Computed values

[r²SCAN+rVV10 with HSE06 band edges] Gd2O3(110)/PbSe(110) heterojunction (remark: 4f levels left out; this method missed its lab check): E_c(film) - E_c(substrate) = 2.91 eV
[r²SCAN+rVV10 with HSE06 band edges] InNbO4(110)/PbS(110) heterojunction (remark: this method missed its lab check): E_c(film) - E_c(substrate) = 1.28 eV
[r²SCAN+rVV10 with HSE06 band edges] Zr2N2S(0001)/GeSb2Te4(0001) heterojunction (remark: this method missed its lab check): E_c(film) - E_c(substrate) = 0.43 eV
[r²SCAN+rVV10 with HSE06 band edges] K2PtCl4(111)/BiOBr(001) heterojunction (remark: this method missed its lab check): E_c(film) - E_c(substrate) = 1.89 eV
[r²SCAN+rVV10 with HSE06 band edges] GeSb2Te4(0001)/RbAlF4(001) heterojunction (remark: this method missed its lab check): E_c(film) - E_c(substrate) = -6.47 eV
[r²SCAN+rVV10 with HSE06 band edges] R3m GeTe(11-20) on F-43m LiZnN(110) (remark: this method missed its lab check): E_c(film) - E_c(substrate) = 0.00 eV
[r²SCAN+rVV10 with HSE06 band edges] Fm-3m K2PdCl6(111) on R-3m Bi2Te2Se(0001) (remark: this method missed its lab check): E_c(film) - E_c(substrate) = 0.12 eV
[r²SCAN+rVV10 with HSE06 band edges] Y3GaO6(110)/Bi2O2Te(112) heterojunction: E_c(film) - E_c(substrate) = 2.76 eV
[r²SCAN+rVV10 with HSE06 band edges] RbDyO2(10-14)/Bi2Sn2O7(110) heterojunction (remark: 4f levels left out): E_c(film) - E_c(substrate) = 2.08 eV
[r²SCAN+rVV10 with HSE06 band edges] AgSbF6(110)/InSb(110) heterojunction (remark: this method missed its lab check): E_c(film) - E_c(substrate) = 0.50 eV
[r²SCAN+rVV10 with HSE06 band edges] ScAlN2(110) [wurtzite (10-10)]/PbClF(001) heterojunction (remark: this method missed its lab check): E_c(film) - E_c(substrate) = 0.95 eV
[r²SCAN+rVV10 with HSE06 band edges] Bi2Sn2O7(110)/cubic LaAlO3(110) heterojunction: E_c(film) - E_c(substrate) = -2.16 eV